crystal; case; functional; remark; static permittivity perpendicular to c (at fixed strain); static permittivity along c (at fixed strain)
wurtzite ZnO with Li on 4.17% of the cation sites and Ga on 4.17% of the cation sites; stress-free, one quasi-random Zn44Li2Ga2O48 cell; HSE06; not checked against measurements; 8.14; 9.10
indium-doped wurtzite AlN (8.33% of cation sites); (0001) layer biaxially strained by +1%, one Al₄₄In₄N₄₈ quasirandom cell, no configurational averaging; PBEsol; not checked against measurements; 8.78; 10.35
wurtzite-type AlN with calcium substituted on 8.33% and hafnium on 8.33% of the cation sites; (0001) layer biaxially strained by 0%, one Al₄₀Ca₄Hf₄N₄₈ quasirandom cell, no configurational averaging; r2SCAN; not checked against measurements; 8.74; 10.98
lanthanum-doped wurtzite Al₀.₇₅Sc₀.₂₅N (8.33% of cation sites); unstressed, disorder represented by a single Al₃₂Sc₁₂La₄N₄₈ quasirandom cell; r2SCAN; -; 10.85; 14.78
wurtzite-type GaN with calcium substituted on 16.7% and titanium on 16.7% of the cation sites; (0001) layer biaxially strained by 0%, one Ga₃₂Ca₈Ti₈N₄₈ quasirandom cell, no configurational averaging; r2SCAN+rVV10; not checked against measurements; 11.67; 13.84
wurtzite AlN with Er on 50% of the cation sites; stress-free, one quasi-random Al24Er24N48 cell; r2SCAN+rVV10; -; 10.65; 14.88
wurtzite AlN with Zn on 16.7% of the cation sites and Hf on 16.7% of the cation sites; (0001) film at -1% biaxial strain, one quasi-random Al32Zn8Hf8N48 cell; PBEsol; not checked against measurements; 9.98; 13.36
wurtzite Al₀.₇₅Sc₀.₂₅N co-doped with 4.17% C and 4.17% O on the anion sublattice; unstressed, disorder represented by a single Al₃₆Sc₁₂C₂N₄₄O₂ quasirandom cell; LDA; -; 9.50; 14.96
wurtzite-type AlN with magnesium substituted on 8.33% and silicon on 8.33% of the cation sites; (0001) layer biaxially strained by -3%, one Al₄₀Mg₄Si₄N₄₈ quasirandom cell, no configurational averaging; LDA; not checked against measurements; 7.85; 9.20
boron-doped wurtzite AlN (2.08% of cation sites); unstressed, disorder represented by a single Al₄₇BN₄₈ quasirandom cell; PBEsol; -; 8.35; 9.87
wurtzite-type AlN with magnesium substituted on 8.33% and hafnium on 8.33% of the cation sites; (0001) layer biaxially strained by +2%, one Al₄₀Mg₄Hf₄N₄₈ quasirandom cell, no configurational averaging; r2SCAN+rVV10; not checked against measurements; 8.65; 11.53
gallium-doped wurtzite Al₀.₇₅Sc₀.₂₅N (8.33% of cation sites); unstressed, disorder represented by a single Al₃₂Sc₁₂Ga₄N₄₈ quasirandom cell; r2SCAN+rVV10; -; 9.20; 11.97
scandium-doped wurtzite GaN (25% of cation sites); (0001) layer biaxially strained by -3%, one Ga₃₆Sc₁₂N₄₈ quasirandom cell, no configurational averaging; LDA; not checked against measurements; 10.22; 11.60
wurtzite-type Al₀.₇₅Sc₀.₂₅N containing Zr at 6.25% of cation sites and charge-balancing cation vacancies at 2.08% of cation sites; (0001) layer biaxially strained by -2%, one Al₃₂Sc₁₂Zr₃N₄₈ quasirandom cell, no configurational averaging; PBEsol; not checked against measurements; 10.05; 14.80
yttrium-doped wurtzite Al₀.₇₅Sc₀.₂₅N (8.33% of cation sites); unstressed, disorder represented by a single Al₃₂Sc₁₂Y₄N₄₈ quasirandom cell; r2SCAN+rVV10; -; 9.71; 13.29
scandium-doped wurtzite GaN (8.33% of cation sites); (0001) layer biaxially strained by +3%, one Ga₄₄Sc₄N₄₈ quasirandom cell, no configurational averaging; r2SCAN; not checked against measurements; 10.91; 11.90